Computed values

We ran r²SCAN on LaAu6 in C2/c, monoclinic and found that its enthalpy of formation is -0.48 eV per atom.
We ran r²SCAN on HfZrNi in Fmmm and found that its calculated bandgap energy is 0.00 eV.
We ran r2SCAN+rVV10 on Ba4AsNI2 in P2/m, monoclinic and found that its V/N is 36.4 Å³/atom.
We ran r²SCAN on RbLa2Ti2TaO10 in P4mm, tetragonal and found that its enthalpy of formation is -3.37 eV per atom.
When Cu3AlTe4 in P-43m is calculated with r²SCAN, the D(EF) is 0.65 per eV per atom.
When La2MgPd3P4 in P-4m2, tetragonal is calculated with r²SCAN, the color coordinate L* is 71, the color coordinate a* is -1, the yellowness (b*) is -1 and the C*ab is 2.
We ran HSE06 on TlScSe4 in P4/nbm, tetragonal and found that its calculated minimum direct energy gap is 2.00 eV, its bandgap calculated with spin–orbit coupling (SOC) is 0.74 eV and its calculated SOC-corrected minimum direct gap is 1.77 eV.
We ran r²SCAN on Sr2Ga3Si in P-6m2, hexagonal and found that its Sr 4d PDOS at EF (states/eV/Sr atom) is 0.45, its Ga 4s PDOS at EF (states/eV/Ga atom) is 0.031, its Ga 4p PDOS at EF (states/eV/Ga atom) is 0.29 and its Si 3p PDOS at EF (states/eV/Si atom) is 0.19.